{"compound": "Cl-covered Si(001)-2×1", "system": "reaction C (second layer) + Si (top layer) → C (top layer) + Si (second layer) (direct exchange between the top two layers; the two bonded atoms swap places directly, with no adatom or vacancy to help), 2.36 nm² cell", "method": "r2SCAN+rVV10", "remark": "not checked against measurements", "activation barrier [eV]": 3.16, "reverse barrier from an intermediate [eV]": 1.92}
{"compound": "a-SiO2 surface, F surface density 4.1 nm⁻²", "system": "ligand transfer F* + Hhfac → hfac* + HF, which hands hfac to a top Si atom (originally bonded to 3 O and 1 F), 1.45 nm² supercell", "method": "rev-vdW-DF2//r2SCAN+rVV10", "remark": "r2SCAN+rVV10 missed its lab check on barriers; a lower path may exist; one patch of a glass that a learned potential made", "reaction barrier with respect to the adsorbed reactant [eV]": 1.48, "apparent activation barrier relative to the separated reactants [eV]": 0.94, "barrier for the reverse step, starting from the adsorbed products [eV]": 0.36, "overall barrier including desorption (largest rise from any state to a later one) [eV]": 1.48}
{"compound": "Si0.5Ge0.5(100)-(2×1), with one H on each dimer atom", "system": "etch step (*Si)SiF3 + HF(g) + H2O(g) → *SiH + H2O(g) + SiF4(g) (HF breaking the last Si-Si back bond, with H2O as the proton's relay; once the site has reacted with 2 HF), starting site geometry: one Si bound to F (1.58 Å), F (1.59 Å), F (1.59 Å) and Si (2.33 Å), cell area: 1.22 nm²", "method": "HSE06-D3(BJ)//r2SCAN+rVV10", "remark": "r2SCAN+rVV10 missed its lab check on barriers; one random arrangement of the alloy", "reaction barrier with respect to the adsorbed reactant [eV]": 1.27, "apparent activation barrier relative to the separated reactants [eV]": 0.56, "barrier for the reverse step, starting from the adsorbed products [eV]": 2.40}
{"compound": "H-covered Si(001)-2×1 with unrebonded SB steps", "system": "reaction BH3(g) + H* → BH2* + H2(g) (exchange with a surface group; the two bonds swap partners) at a surface Si atom at a step's edge, 4.73 nm² cell", "method": "r2SCAN+rVV10", "remark": "not checked against measurements; a higher saddle may lie on the way; the saddle covers only a later part of the step", "activation energy with respect to the adsorbed reactant [eV]": 0.88, "relative energy of the transition state (zero = separated reactants) [eV]": 0.04, "ΔE‡_rev (adsorbed products) [eV]": 0.15}
{"compound": "β-Si3N4(0001) surface with 6.0 NH2 groups and 6.0 NH groups per nm²", "system": "etch step (*N)2(*NH)SiF + H2O(g) → (*N)2SiF(OH)···*NH2 (H2O adding across the Si-N back bond (to *NH); biaxially strained by +4%), cell area 1.62 nm²", "method": "RPBE//r2SCAN+rVV10", "remark": "r2SCAN+rVV10 missed its lab check on barriers", "reaction barrier measured from the adsorbed initial state [eV]": 1.89, "transition state energy ETS referenced to the free reactants [eV]": 1.74, "reverse barrier [eV]": 0.66}
{"compound": "fluorinated α-Al2O3(0001) with 15.3×10¹⁴ F/cm²", "system": "ligand transfer F* + Ga(CH3)3 → CH3* + GaF(CH3)2, which hands CH3 to a top Al atom (originally bonded to 3 O and 3 F), 1.37 nm² supercell", "method": "ωB97M-V//r2SCAN+rVV10", "remark": "r2SCAN+rVV10 missed its lab check on barriers", "reaction barrier with respect to the adsorbed reactant [eV]": 1.62, "apparent activation barrier relative to the separated reactants [eV]": 1.20}
{"compound": "non-crystalline HfO2 with 6.7 surface OH groups per square nanometer", "system": "reaction C4H12NSi* + H2 → C4H13NSi + H* at a full inhibitor layer of bis(dimethylamino)dimethylsilane (bound by SiMe2(NMe2)2 + H* → SiC4H12N* + C2H7N; 1.7 per nm²), surface cell area 1.19 nm²", "method": "HSE06-D3(BJ)//r2SCAN+rVV10", "remark": "r2SCAN+rVV10 missed its lab check on layers' densities and losses; from a constrained structure, not a true saddle; one patch of a glass that a learned potential made", "energy barrier with respect to the adsorbed state [eV]": 2.74, "ΔETS (vs. separated reactants) [eV]": 2.65}
{"compound": "TiN(111) covered by a complete O layer continuing the N sublattice, with H on one third of the O atoms", "system": "reaction O-H* + Hf(NO3)4 → O-Hf(NO3)3* + HNO3, surface cell area 0.93 nm²", "method": "r2SCAN+rVV10", "remark": "this method missed its lab check on barriers; a lower path may exist; includes a rearrangement of the surface", "energy barrier with respect to the adsorbed state [eV]": 1.24}
{"compound": "clean Pt(111)", "system": "reaction MoO2Cl2 → MoO2Cl* + Cl*, surface cell area 1.07 nm²", "method": "r2SCAN+rVV10", "remark": "this method missed its lab check on barriers; a higher saddle may lie on the way; a lower path may exist; its electronic state is in doubt; the adsorbed molecule has a nearly broken bond", "energy barrier with respect to the adsorbed state [eV]": 0.12}
{"compound": "pristine anatase TiO2(001)", "system": "etch step CH3Cl(g) → CH3 (on 1 O) + Cl (on 1 Ti) (CH3Cl breaking its C-Cl bond), 1.28 nm² supercell", "method": "r2SCAN+rVV10", "remark": "not checked against measurements", "reaction barrier with respect to the adsorbed reactant [eV]": 0.84, "apparent activation barrier relative to the separated reactants [eV]": 0.21, "reverse barrier [eV]": 1.70}
{"compound": "clean Si(001)-2×1, with its top layer of Ge", "system": "reaction Bi (adatom) + Ge (top layer) → Bi (top layer) + Ge (adatom) (an adatom's exchange into the top layer), 2.36 nm² cell", "method": "r2SCAN+rVV10", "remark": "not checked against measurements", "activation barrier [eV]": 0.95, "reverse barrier [eV]": 1.20}
{"compound": "(111) surface of germanium with one Cl atop every top-layer Ge atom", "system": "etch step H(g) → H (on its neighbour Ge), with none of the surface's bonds parted (the first reaction of H• near the Ge-Ge back bond of (*Ge)3GeCl), 1.25 nm² supercell", "method": "HSE06-D3(BJ)//r2SCAN+rVV10", "remark": "this method missed its lab check on barriers; a lower path may exist; another bond may react more easily; semilocal DFT tends to lower or remove radicals' barriers; the saddle may be that of another motion", "reaction barrier with respect to the adsorbed reactant [eV]": 0.16, "apparent activation barrier relative to the separated reactants [eV]": 0.14, "reverse barrier [eV]": 0.37, "Ea,overall (largest rise from any state to a later one) [eV]": 0.16}